First-principles data

The C_O defect in α-BeO was studied in r2SCAN with HSE06 band edges, where its zero-phonon line for hole capture in charge state -2 equals 5.15 eV, its lattice relaxation energy for hole capture by the -2 charge state equals 1.36 eV, its mean energy of the phonons coupled to hole capture by a centre of charge -2 equals 117 meV, its lower bound on the HR factor for hole capture at charge -2 equals 11.6, its classical nonradiative hole-trapping barrier (defect charge -2 before capture) equals 2.66 eV and its emission linewidth at 300 K for hole capture by the -2 charge state equals 0.95 eV.

The Pt_Ga defect in zinc-blende GaAs was studied in DD-RSH-CAM, where its 0–0 transition energy for electron capture starting from charge state 0 equals 0.83 eV.

Within HSE06 hybrid DFT, Er on Si's site in 3C-SiC (F-43m) (remark: not checked against measurements) is found to have a 0–0 transition energy for electron capture starting from charge state 0 of 1.34 eV, a lattice reorganization energy λ (e⁻ capture, initial q = 0) of 0.52 eV, a mean phonon energy of the q → q − 1 electron-capture transition with q = 0 of 72 meV, a lower bound on the Huang–Rhys factor S for electron capture in charge state 0 of 7.2, a classical barrier height E_b for radiationless electron capture at defect charge 0 of 0.32 eV and an E_em (radiative e⁻ capture, initial charge 0) of 0.82 eV.

Within DD-RSH-CAM, Be on Si's site in alpha-Si3N4 (P31c) (on the 6c site with 4 N neighbours at a mean 1.73 Å) is found to have a 0–0 transition energy for electron capture starting from charge state -1 of 4.88 eV, a lattice reorganization energy λ (e⁻ capture, initial q = -1) of 1.02 eV, a mean phonon energy of the q → q − 1 electron-capture transition with q = -1 of 95 meV, a lower bound on the Huang–Rhys factor S for electron capture in charge state -1 of 10.8, a classical barrier height E_b for radiationless electron capture at defect charge -1 of 3.67 eV and an E_em (radiative e⁻ capture, initial charge -1) of 3.87 eV.

Interstitial P in B-Nb2O5 (C2/c) was studied in HSE06 hybrid DFT (remark: a lower state may be missing; an unsure finite-size correction; this method missed its lab check on levels), where its zero-phonon line for hole capture in charge state +4 equals 3.16 eV, its lattice relaxation energy for hole capture by the +4 charge state equals 1.14 eV, its mean energy of the phonons coupled to hole capture by a centre of charge +4 equals 79 meV, its lower bound on the HR factor for hole capture at charge +4 equals 14.3, its classical nonradiative hole-trapping barrier (defect charge +4 before capture) equals 0.90 eV and its emission maximum assuming radiative hole capture by a center of charge +4 equals 2.03 eV.

The Mo_Y defect in YAG (Y3Al5O12) (No. 230) was studied in HSE06 hybrid DFT, where its zero-phonon line for hole capture in charge state 0 equals 3.82 eV, its lattice relaxation energy for hole capture by the 0 charge state equals 1.35 eV, its mean energy of the phonons coupled to hole capture by a centre of charge 0 equals 58 meV, its lower bound on the HR factor for hole capture at charge 0 equals 23.1, its classical nonradiative hole-trapping barrier (defect charge 0 before capture) equals 1.13 eV and its emission maximum assuming radiative hole capture by a center of charge 0 equals 2.47 eV.

Within DD-RSH-CAM, the Hf_C defect in diamond (C) is found to have a 0–0 transition energy for electron capture starting from charge state +1 of 4.86 eV, a lattice reorganization energy λ (e⁻ capture, initial q = +1) of 0.38 eV, a mean phonon energy of the q → q − 1 electron-capture transition with q = +1 of 96 meV, a lower bound on the Huang–Rhys factor S for electron capture in charge state +1 of 4.0, a classical barrier height E_b for radiationless electron capture at defect charge +1 of 13.12 eV and an E_em (radiative e⁻ capture, initial charge +1) of 4.48 eV.

Within DD-RSH-CAM, the F_O defect in B-Ta2O5 (occupying 8f with 2 Ta neighbours at an average 1.92 Å) (remark: this method missed its lab check on levels) is found to have a zero-phonon line for hole capture in charge state 0 of 5.13 eV, a lattice relaxation energy for hole capture by the 0 charge state of 0.91 eV, a mean energy of the phonons coupled to hole capture by a centre of charge 0 of 92 meV, a lower bound on the HR factor for hole capture at charge 0 of 10.0, a classical nonradiative hole-trapping barrier (defect charge 0 before capture) of 4.88 eV and an emission maximum assuming radiative hole capture by a center of charge 0 of 4.22 eV.

Within DD-RSH-CAM, the W_i defect in HfO2 (No. 29) (remark: a lower state may be missing; this method missed its lab check on levels) is found to have a 0–0 transition energy for electron capture starting from charge state +4 of 3.85 eV, a lattice reorganization energy λ (e⁻ capture, initial q = +4) of 1.02 eV, a mean phonon energy of the q → q − 1 electron-capture transition with q = +4 of 77 meV, a lower bound on the Huang–Rhys factor S for electron capture in charge state +4 of 13.1, a classical barrier height E_b for radiationless electron capture at defect charge +4 of 1.98 eV and an E_em (radiative e⁻ capture, initial charge +4) of 2.84 eV.

Within DD-RSH-CAM, the Zn_i defect in tetragonal perovskite BaTiO3 (remark: the perfect host is probably unstable at 0 K; a lower state may be missing; this method missed its lab check on levels) is found to have a zero-phonon line for hole capture in charge state +1 of 3.86 eV, a lattice relaxation energy for hole capture by the +1 charge state of 1.04 eV, a mean energy of the phonons coupled to hole capture by a centre of charge +1 of 87 meV, a lower bound on the HR factor for hole capture at charge +1 of 11.8, a classical nonradiative hole-trapping barrier (defect charge +1 before capture) of 1.93 eV and an emission maximum assuming radiative hole capture by a center of charge +1 of 2.83 eV.

Within DD-RSH-CAM, the C_S defect in molybdenite (MoS2) (No. 194) is found to have a 0–0 transition energy for electron capture starting from charge state 0 of 0.76 eV, a lattice reorganization energy λ (e⁻ capture, initial q = 0) of 0.10 eV, a mean phonon energy of the q → q − 1 electron-capture transition with q = 0 of 55 meV, a lower bound on the Huang–Rhys factor S for electron capture in charge state 0 of 1.7, a classical barrier height E_b for radiationless electron capture at defect charge 0 of 1.16 eV and an E_em (radiative e⁻ capture, initial charge 0) of 0.66 eV.

Within DD-RSH-CAM, the Cu_i defect in alpha-quartz SiO2 (remark: a lower state may be missing; this method missed its lab check on levels) is found to have a 0–0 transition energy for electron capture starting from charge state +2 of 6.43 eV, a lattice reorganization energy λ (e⁻ capture, initial q = +2) of 1.31 eV, a mean phonon energy of the q → q − 1 electron-capture transition with q = +2 of 90 meV, a classical barrier height E_b for radiationless electron capture at defect charge +2 of 5.00 eV, an E_em (radiative e⁻ capture, initial charge +2) of 5.12 eV and an emission linewidth at 300 K for electron capture by the +2 charge state of 0.83 eV.

Within r2SCAN+rVV10 with HSE06 band edges, H on P's site in In4AsP3 (P-43m) (an ordered alloy) is found to have a zero-phonon line for hole capture in charge state +1 of 0.67 eV, a lattice relaxation energy for hole capture by the +1 charge state of 0.75 eV, a mean energy of the phonons coupled to hole capture by a centre of charge +1 of 16 meV, a lower bound on the HR factor for hole capture at charge +1 of 47.1 and a classical nonradiative hole-trapping barrier (defect charge +1 before capture) of 0.00 eV.

Within r2SCAN with HSE06 band edges, the N_F defect in sellaite (MgF2) is found to have a zero-phonon line for hole capture in charge state -1 of 6.19 eV, a lattice relaxation energy for hole capture by the -1 charge state of 1.67 eV, a mean energy of the phonons coupled to hole capture by a centre of charge -1 of 61 meV, a lower bound on the HR factor for hole capture at charge -1 of 27.4, a classical nonradiative hole-trapping barrier (defect charge -1 before capture) of 3.06 eV and an emission linewidth at 300 K for hole capture by the -1 charge state of 0.83 eV.

The Sb_Cd defect in zinc-blende CdS was studied in HSE06 hybrid DFT (remark: a charge may not be stable), where its 0–0 transition energy for electron capture starting from charge state +2 equals 1.61 eV, its lattice reorganization energy λ (e⁻ capture, initial q = +2) equals 0.53 eV, its mean phonon energy of the q → q − 1 electron-capture transition with q = +2 equals 33 meV, its lower bound on the Huang–Rhys factor S for electron capture in charge state +2 equals 16.1, its classical barrier height E_b for radiationless electron capture at defect charge +2 equals 0.54 eV and its E_em (radiative e⁻ capture, initial charge +2) equals 1.07 eV.

Within r2SCAN with HSE06 band edges, the Cd_Zr defect in ZrO2 (No. 137) is found to have a 0–0 transition energy for electron capture starting from charge state 0 of 3.98 eV, a lattice reorganization energy λ (e⁻ capture, initial q = 0) of 3.52 eV, a mean phonon energy of the q → q − 1 electron-capture transition with q = 0 of 64 meV and a classical barrier height E_b for radiationless electron capture at defect charge 0 of 0.01 eV.

The Sb_Si defect in sinoite (Si2ON2) was studied in DD-RSH-CAM (remark: a charge may not be stable; this method missed its lab check on levels), where its zero-phonon line for hole capture in charge state 0 equals 4.32 eV, its lattice relaxation energy for hole capture by the 0 charge state equals 1.95 eV, its mean energy of the phonons coupled to hole capture by a centre of charge 0 equals 65 meV, its lower bound on the HR factor for hole capture at charge 0 equals 29.9, its classical nonradiative hole-trapping barrier (defect charge 0 before capture) equals 0.72 eV and its emission maximum assuming radiative hole capture by a center of charge 0 equals 2.37 eV.

Within r2SCAN with HSE06 band edges, a Cu-for-B substitution in c-BN (remark: this method missed its lab check on levels) is found to have a 0–0 transition energy for electron capture starting from charge state 0 of 3.46 eV, a lattice reorganization energy λ (e⁻ capture, initial q = 0) of 0.42 eV, a mean phonon energy of the q → q − 1 electron-capture transition with q = 0 of 118 meV, a lower bound on the Huang–Rhys factor S for electron capture in charge state 0 of 3.6, a classical barrier height E_b for radiationless electron capture at defect charge 0 of 5.42 eV and an emission linewidth at 300 K for electron capture by the 0 charge state of 0.53 eV.

Within HSE06 hybrid DFT, the In_W defect in 2H-WS2 (remark: not checked against measurements) is found to have a 0–0 transition energy for electron capture starting from charge state 0 of 1.20 eV, a lattice reorganization energy λ (e⁻ capture, initial q = 0) of 0.06 eV, an E_em (radiative e⁻ capture, initial charge 0) of 1.14 eV and an emission linewidth at 300 K for electron capture by the 0 charge state of 0.13 eV.

Within DD-RSH-CAM, the Na_i defect in cubic CaF2 (remark: a lower state may be missing; the carriers may be the host's own; this method missed its lab check on levels) is found to have a zero-phonon line for hole capture in charge state 0 of 11.99 eV, a lattice relaxation energy for hole capture by the 0 charge state of 1.72 eV, a mean energy of the phonons coupled to hole capture by a centre of charge 0 of 48 meV, a lower bound on the HR factor for hole capture at charge 0 of 36.1, a classical nonradiative hole-trapping barrier (defect charge 0 before capture) of 15.38 eV and an emission maximum assuming radiative hole capture by a center of charge 0 of 10.28 eV.

Within HSE06 hybrid DFT, the As_O defect in ZnInGaO4 (No. 160) (site 3a, local environment Ga: 1, Zn: 3, mean bond length at the site 1.98 Å) (remark: not checked against measurements) is found to have a zero-phonon line for hole capture in charge state -1 of 2.52 eV, a lattice relaxation energy for hole capture by the -1 charge state of 0.70 eV, a mean energy of the phonons coupled to hole capture by a centre of charge -1 of 52 meV, a lower bound on the HR factor for hole capture at charge -1 of 13.6, a classical nonradiative hole-trapping barrier (defect charge -1 before capture) of 1.18 eV and an emission maximum assuming radiative hole capture by a center of charge -1 of 1.82 eV.

The W_Ga defect in alpha-Ga2O3 was studied in HSE06 hybrid DFT, where its zero-phonon line for hole capture in charge state +2 equals 2.80 eV, its lattice relaxation energy for hole capture by the +2 charge state equals 1.14 eV, its mean energy of the phonons coupled to hole capture by a centre of charge +2 equals 78 meV, its lower bound on the HR factor for hole capture at charge +2 equals 14.6, its classical nonradiative hole-trapping barrier (defect charge +2 before capture) equals 0.61 eV and its emission maximum assuming radiative hole capture by a center of charge +2 equals 1.66 eV.

Within HSE06 hybrid DFT, the H_i defect in rutile (TiO2) (remark: not checked against measurements) is found to have a zero-phonon line for hole capture in charge state 0 of 3.19 eV, a lattice relaxation energy for hole capture by the 0 charge state of 0.80 eV, a mean energy of the phonons coupled to hole capture by a centre of charge 0 of 81 meV, a lower bound on the HR factor for hole capture at charge 0 of 9.9, a classical nonradiative hole-trapping barrier (defect charge 0 before capture) of 1.76 eV and an emission maximum assuming radiative hole capture by a center of charge 0 of 2.38 eV.